Calculated properties

At the PBEsol level, cubic Mg₆SiO₈ (Fm3̄m) shows a shear modulus of 112 GPa and a Young's modulus of 269 GPa.

According to r2SCAN, hexagonal HoPt₄B (P6/mmm) has a phonon-limited resistivity at 300 K along the best direction in r2SCAN of 17.52 μΩ cm.

At the HSE06 level, hexagonal ErHPo (P6̄m2) (remark: 4f levels left out) shows a calculated band gap of 1.98 eV.

According to r2SCAN, orthorhombic sodium thallide (NaTl) (Cmcm) has a width of the hyperbolic range of photon energy of 0.00 eV, a chroma C* of 7, a lightness L* of 87, a redness a* of 2, a yellowness b* of 6 and a least plasma energy over polarisations of 3.10 eV.

According to r²SCAN's bands fitted to HSE06's (with spin-orbit coupling), orthorhombic CaYO(BO₃) (Pnma) has a band gap of the bands used, in HSE06 with spin-orbit coupling of 6.06 eV.

According to Boltzmann equation in r²SCAN+U, with O's mass set to 300, trigonal NiAsO₃ (P3̄1m) (temperature: 300, mass of: O, mass: 300.0) has a mean width of the phonons, as a share of their frequency, at 300 K by the Boltzmann equation in r2SCAN+U, with one element's mass changed of 1.30 %, a share of the lattice thermal conductivity that is tunnelling between modes at 300 K by the Boltzmann equation in r2SCAN+U, with one element's mass changed of 2.00 %, a share of the heat-carrying phonons' scattering that is by four-phonon collisions at 300 K by the Boltzmann equation in r2SCAN+U, with one element's mass changed of 5.0 % and a free path beyond which half of the heat is carried at 300 K by the Boltzmann equation in r2SCAN+U, with one element's mass changed of 74.0 nm.

At the r²SCAN+U, of the electrons alone, at long wavelengths level, orthorhombic Ba₂MgTiO₅ (Ima2) shows a birefringence of 0.069 and a refractive index of 2.019.

At the r2SCAN level, CaMgGe2O6 (C2/c) shows a lattice thermal conductivity in its best direction at 300 K by the Boltzmann equation in r2SCAN of 7.48 W/(m K).

At the r2SCAN level, cubic barium metatantalate (BaTa₂O₆) (Fm3̄m) shows a shear modulus of 127 GPa and a Young's modulus of 319 GPa.

At the HSE06 level, trigonal BaSn₄O₉ (P321) shows a calculated least direct gap of 3.71 eV, a density of 5.57 g/cm³ and an energy above competing phases of 121 meV/atom.

According to r2SCAN, trigonal La₃As₂Te (P3̄m1) has a formation energy of -1.90 eV per atom.

At the strained cells' stresses (r²SCAN+rVV10) level, monoclinic CaSc₂Te₄ (P2/m) shows a longitudinal modulus, as AMSET was given it of 75 GPa.

According to AMSET without the carriers' screening of phonons (r²SCAN's bands fitted to HSE06's, with spin-orbit coupling), orthorhombic lithium metagallate (LiGaO₂) (Pna2₁) has a mobility of electrons at 600 K by AMSET of 22 cm²/(V s), a peak power factor with electrons at 600 K by AMSET of 1.9 μW/(cm K²), a Seebeck coefficient with 10¹⁹ electrons per cm³ at 600 K by AMSET of -241 μV/K, a peak figure of merit with electrons at 600 K for an assumed lattice of 0.10, a mobility of electrons at 600 K by AMSET along the second-best axis of 22 cm²/(V s) and a rate at which polar phonons scatter electrons in the pure crystal at 600 K of 164.5 per ps.

At the r²SCANh level, fergusonite lanthanum orthoniobate shows a formation energy of -3.45 eV per atom.

According to a photodiode's simulation (drift-diffusion, with HSE06's gap and carriers and r²SCAN's spectrum), rhombohedral Cd₄ZnS₅ (R3m) has a bandwidth-efficiency product of 0.00 GHz and a quantum efficiency at 850 nm of 0.00 %.

At the r2SCAN level, monoclinic Pd₄AuB (C2/c) shows a bulk modulus of 171 GPa.

According to r2SCAN, hexagonal PbTaSe₂ (P6̄m2) has a ratio of the second-greatest to the greatest of the three principal plasma energies of 1, a share of sunlight that a flat surface absorbs of 54 %, a transmittance of daylight through a film 200 nm thick of 0.00 %, a plasmonic quality −ε1/ε2 at 555 nm of 0.00, a reflectance at 555 nm of 36 % and a contrast of the reflectance between polarisations at 555 nm of 11 points.

At the r²SCAN+rVV10 level, MgCd7Te8 (F-43m) shows an electrons' distance to the next band at their edge of 0.88 eV, a holes' least distance to the next band, among the states near their edge of 0.00 eV, a hole mass in the lightest direction of 0.62 mₑ, a hole mass in the heaviest direction of 0.62 mₑ, a distance from the holes' edge to the other spin's of 0.00 eV and a holes' distance to the next band at their edge of 0.00 eV.

According to HSE06+D3, orthorhombic La₃AlTe₆ (Cmc2₁) has a magnetic moment of 0.00 μB per atom.

According to r²SCAN+rVV10, the (1 0 3̄) monoclinic Er₃ScS₆ surface (P2₁/m) has a surface energy of 0.93 J/m².

At the r²SCAN0 level, monoclinic SrPbO₂ (C2/c) shows a calculated least direct gap of 3.24 eV, a calculated band gap with spin-orbit coupling of 3.18 eV, a density of 7.72 g/cm³ and an energy above competing phases of 39 meV/atom.

According to r²SCANh, rhombohedral strontium nitride hydride (Sr₂NH) (R3̄m) has a magnetic moment of 0.00 μB per atom.

At the r2SCAN level, cubic Nd₃CdO (Pm3̄m) shows a volume of 24.5 Å³ per atom.

According to AMSET without the carriers' screening of phonons (r²SCAN's bands fitted to HSE06's, with spin-orbit coupling), tetragonal CuCd₂GaTe₄ (I4̄2m) has a mobility of holes at 300 K by AMSET of 109 cm²/(V s), a peak power factor with holes at 300 K by AMSET of 11.1 μW/(cm K²), a Seebeck coefficient with 10¹⁹ holes per cm³ at 300 K by AMSET of 254 μV/K, a peak figure of merit with holes at 300 K for an assumed lattice of 0.25, a mobility of holes at 300 K by AMSET along the second-best axis of 116 cm²/(V s) and a rate at which polar phonons scatter holes in the pure crystal at 300 K of 33.8 per ps.